Computed values

According to HSE, K2NiF4-type Ca2GeO4 has a theoretical minimum vertical gap between the valence and conduction bands of 5.65 eV, a calculated density of 4.42 g/cm^3 and a ΔE vs. competing phases of 133 meV/atom. Measurements on Ca2GeO4 (I4/mmm) find a density of 4.42 g/cm³ (K2NiF4 type, 298 K, X-ray density, X-ray powder diffraction).
At the r2SCAN+rVV10 level, δ-RbPbI3 shows a theoretical minimum vertical gap between the valence and conduction bands of 2.82 eV.
According to HSE, Rb3HfBiS2 in Imm2 has a theoretical minimum vertical gap between the valence and conduction bands of 2.45 eV.
At the HSE level, ordered Rb0.5K0.5Cl in Fm-3m shows a theoretical minimum vertical gap between the valence and conduction bands of 6.64 eV.
At the r²SCAN level, Y2Be3Si6O18 in P6/mcc shows a theoretical minimum vertical gap between the valence and conduction bands of 4.78 eV.
At the HSE level, SnCl3 in R3 shows a theoretical minimum vertical gap between the valence and conduction bands of 3.39 eV.
At the HSE level, ZnIn2Se4 in I-4 shows a theoretical minimum vertical gap between the valence and conduction bands of 1.95 eV. As measured, it has a smallest direct gap of 1.82 eV (thiogallate, 300 K, optical).
At the HSE level, Cs2NiO2 in I4/mmm shows a theoretical minimum vertical gap between the valence and conduction bands of 4.22 eV.